| Formula | Space group | Functional | Result |
|---|---|---|---|
| TaCu2Zn | #123 | r2SCAN | zz component of the Ta electric-field-gradient tensor in its principal axis system 9.71 ×10²¹ V/m²; Ta quadrupolar asymmetry parameter ηQ 0.00; magnitude of the Ta quadrupole coupling constant 745 MHz; highest Ta NQR frequency 160 MHz; zz component of the Cu electric-field-gradient tensor in its principal axis system -0.56 ×10²¹ V/m²; Cu quadrupolar asymmetry parameter ηQ 0.00 |
| Fr2MnTe2S6 | P-3c1 | r2SCAN+rVV10 | zz component of the Fr electric-field-gradient tensor in its principal axis system -5.79 ×10²¹ V/m²; Fr quadrupolar asymmetry parameter ηQ 0.00; zz component of the Mn electric-field-gradient tensor in its principal axis system -0.23 ×10²¹ V/m²; Mn quadrupolar asymmetry parameter ηQ 0.04; magnitude of the Mn quadrupole coupling constant 1.83 MHz; highest Mn NQR frequency 0.550 MHz |
| FeRh2Pt | #119 | r2SCAN | zz component of the Fe electric-field-gradient tensor in its principal axis system -2.04 ×10²¹ V/m²; Fe quadrupolar asymmetry parameter ηQ 0.00 |
| Cs4MnF6 | #167 | r2SCAN+U | zz component of the Mn electric-field-gradient tensor in its principal axis system 0.146 ×10²¹ V/m²; Mn quadrupolar asymmetry parameter ηQ 0.00; magnitude of the Mn quadrupole coupling constant 1.16 MHz; highest Mn NQR frequency 0.349 MHz; zz component of the F electric-field-gradient tensor in its principal axis system 3.72 ×10²¹ V/m²; F quadrupolar asymmetry parameter ηQ 0.16 |
| CuGaAl4 | #141 | r2SCAN | zz component of the Cu electric-field-gradient tensor in its principal axis system 0.16 ×10²¹ V/m²; Cu quadrupolar asymmetry parameter ηQ 0.00; magnitude of the Cu quadrupole coupling constant 0.860 MHz; highest Cu NQR frequency 0.430 MHz; zz component of the Ga electric-field-gradient tensor in its principal axis system -0.17 ×10²¹ V/m²; Ga quadrupolar asymmetry parameter ηQ 0.00 |
| Rb2UOS3 | #71 | r2SCAN+rVV10 | zz component of the O electric-field-gradient tensor in its principal axis system -2.03 ×10²¹ V/m²; O quadrupolar asymmetry parameter ηQ 0.93; magnitude of the O quadrupole coupling constant 1.25 MHz; highest O NQR frequency 0.336 MHz |
| LaCo5 | Imma | r2SCAN | zz component of the La electric-field-gradient tensor in its principal axis system 10.8 ×10²¹ V/m²; La quadrupolar asymmetry parameter ηQ 0.13; magnitude of the La quadrupole coupling constant 53.7 MHz; highest La NQR frequency 11.5 MHz |
| La5PdAg2 | #55 | r2SCAN | zz component of the Pd electric-field-gradient tensor in its principal axis system 19.4 ×10²¹ V/m²; Pd quadrupolar asymmetry parameter ηQ 0.23; magnitude of the Pd quadrupole coupling constant 309 MHz; highest Pd NQR frequency 91.8 MHz; zz component of the Ag electric-field-gradient tensor in its principal axis system 6.04 ×10²¹ V/m²; Ag quadrupolar asymmetry parameter ηQ 0.01 |
| ordered La3IrSe1.5S0.5 | #12 | r2SCAN+rVV10 | zz component of the S electric-field-gradient tensor in its principal axis system -0.60 ×10²¹ V/m²; S quadrupolar asymmetry parameter ηQ 0.96; magnitude of the S quadrupole coupling constant 1.00 MHz; highest S NQR frequency 0.574 MHz |
| Ca2AlO3F | #129 | r2SCAN | zz component of the Al electric-field-gradient tensor in its principal axis system 1.83 ×10²¹ V/m²; Al quadrupolar asymmetry parameter ηQ 0.00; magnitude of the Al quadrupole coupling constant 6.49 MHz; highest Al NQR frequency 1.95 MHz; zz component of the F electric-field-gradient tensor in its principal axis system -0.32 ×10²¹ V/m²; F quadrupolar asymmetry parameter ηQ 0.00 |
| Ba4Rh2CuZn | #187 | r2SCAN+rVV10 | zz component of the Cu electric-field-gradient tensor in its principal axis system 5.56 ×10²¹ V/m²; Cu quadrupolar asymmetry parameter ηQ 0.00; magnitude of the Cu quadrupole coupling constant 29.6 MHz; highest Cu NQR frequency 14.8 MHz; zz component of the Zn electric-field-gradient tensor in its principal axis system 8.42 ×10²¹ V/m²; Zn quadrupolar asymmetry parameter ηQ 0.00 |
| MgPt6Sb | #225 | r2SCAN | zz component of the Mg electric-field-gradient tensor in its principal axis system 0.00 ×10²¹ V/m²; zz component of the Sb electric-field-gradient tensor in its principal axis system 0.00 ×10²¹ V/m² |
| C28H20CoN8O12 | #5 | r2SCAN+rVV10 | zz component of the Co electric-field-gradient tensor in its principal axis system 7.23 ×10²¹ V/m²; Co quadrupolar asymmetry parameter ηQ 0.46; magnitude of the Co quadrupole coupling constant 73.4 MHz; highest Co NQR frequency 15.4 MHz |
| TaPd3Zn2 | #123 | r2SCAN | zz component of the Ta electric-field-gradient tensor in its principal axis system -1.11 ×10²¹ V/m²; Ta quadrupolar asymmetry parameter ηQ 0.00; magnitude of the Ta quadrupole coupling constant 85.2 MHz; highest Ta NQR frequency 18.3 MHz; zz component of the Zn electric-field-gradient tensor in its principal axis system -0.68 ×10²¹ V/m²; Zn quadrupolar asymmetry parameter ηQ 0.00 |
| C21H15NS2 | #2 | r2SCAN+rVV10 | zz component of the N electric-field-gradient tensor in its principal axis system -7.90 ×10²¹ V/m²; N quadrupolar asymmetry parameter ηQ 0.05; magnitude of the N quadrupole coupling constant 3.91 MHz; highest N NQR frequency 2.97 MHz |
| Cs2CN2 | #71 | r2SCAN+rVV10 | zz component of the N electric-field-gradient tensor in its principal axis system -0.56 ×10²¹ V/m²; N quadrupolar asymmetry parameter ηQ 0.34; magnitude of the N quadrupole coupling constant 0.277 MHz; highest N NQR frequency 0.231 MHz |